Formula & Symmetry & Case & Functional & Result \\
\hline
SiGe & R-3m & on the lattice of SiSn & GFN1-xTB (tight binding) & C44 26.99 GPa; ν (Hill average) 0.235; polycrystalline longitudinal sound velocity 5.185 km/s; polycrystalline shear wave velocity 3.051 km/s; Debye temperature from elastic constants 337.8 K \\
tetragonal La2FeAlO6 & #123 & external pressure of 3 GPa & PBE & electronic density of states near the Fermi level (within about 0.2 eV) 0.260 states/eV per atom; electron spin polarization in an energy window around EF -57.01 % \\